hexagonal-diamond Ge in P63/mmc, +2% uniaxial strain along [11-20]
functional: RPBE
computed band gap: 0.00 eV

cubic perovskite BaSnO3
functional: PBEsol
computed band gap: 0.85 eV
experiment: band gap 3.0 eV (cubic perovskite, indirect, approximate)

PbGeCO6 in P2
functional: mBJ
computed band gap: 2.34 eV

Al2Se3 in C2/m
functional: PBE+D3
computed band gap: 0.70 eV
experiment: Al2Se3 (α): band gap 3.1 eV